First-principles data

| Crystal | Symmetry | System | Method | Remark | Substitution energy [eV] |
|---|---|---|---|---|---|
| monoclinic Ta$_{2}$NbIn$_{2}$Se$_{6}$ | C2 | $\mathrm{Hf_{Ta}}$ defect, 1 out of 6 | r²SCAN+rVV10 | doubtful: it includes the strain energy of another functional's geometry | -0.85 |
| Hf2Ir2Co2InAl | P-4m2 | Rh substituting for Co, 1 in 8 | BEEF-vdW | doubtful: it includes the strain energy of another functional's geometry | -0.90 |
| YAlO$_{3}$ perovskite | - | $\mathrm{Fe_{Al}}$ defect, 1 out of 8 | HSE06 hybrid DFT | doubtful: two programs disagree under PBEsol | 3.82 |
| Rh3CuAl2 | P4/mmm | Ga substituting for Al, 1 in 8 | r2SCAN meta-GGA | - | 0.81 |
| GaAl6P4As3 | Imm2 | Si substituting for P (site 2 of 2), 1 in 8 | SevenNet-0 (machine-learned potential) | - | 1.75 |
| zinc-blende AlP | F-43m | V substituting for Al, 1 in 27 | DFT (PBEsol) | - | 1.71 |
| orthorhombic ordered Cd$_{0.75}$Hg$_{0.25}$Te | Amm2 | $\mathrm{In_{Hg}}$ defect, 1 out of 4 | DFT-LDA | doubtful: it includes the strain energy of another functional's geometry | 0.08 |
| tetragonal Ta$_{2}$Co | I4/mcm | $\mathrm{Zr_{Ta}}$ defect, 1 out of 16 | TM | doubtful: it includes the strain energy of another functional's geometry | 0.30 |
| rhombohedral SnSb$_{2}$Te$_{4}$ | R$\bar{3}$m | $\mathrm{S_{Te}}$ defect (3-fold site), 1 out of 16 | rVV10 | - | -0.16 |
| rhombohedral PdPt$_{2}$Sb$_{2}$ | R$\bar{3}$m | $\mathrm{In_{Sb}}$ defect, 1 out of 14 | HSE06 hybrid DFT | - | 0.20 |
| trigonal TiTa$_{2}$V$_{3}$C$_{3}$ | P3m1 | $\mathrm{Mn_{V}}$ defect (site 1 of 3), 1 out of 12 | DFT (PBEsol) | - | 0.54 |
| CsCl-type CaHg | Pm$\bar{3}$m | $\mathrm{In_{Hg}}$ defect, 1 out of 16 | SevenNet-0 (machine-learned potential) | - | 0.15 |